formula & space group & system & functional & remark & ⁹¹Zr anisotropic hyperfine coupling constant b (A∥ = a + 2b) [MHz] \\
\hline
monoclinic ZrO2 & P21/c & interstitial H, charge 0, spin 1/2, about C1 symmetry, nucleus: Zr with 7 O at 2.08 to 2.26 Å, 3.24 Å from the atom with the most spin & PBEsol on HSE06 geometries & hardly checked against measurements for such a metal; this charge is never the stable one; the orbital term is left out, and may be large; the isotropic part lacks core polarization & -5.61 \\
HfZrO4 & Pc & vacancy of Hf, polar orthorhombic phase, Hf and Zr in alternate (001) planes, charge -1, spin 1/2, about C1 symmetry, nucleus: Zr with 7 O at 2.07 to 2.42 Å, 3.26 Å from the atom with the most spin & DD-PBE0 on HSE06 geometries & the state is in doubt; the isotropic part lacks core polarization & 0.09 \\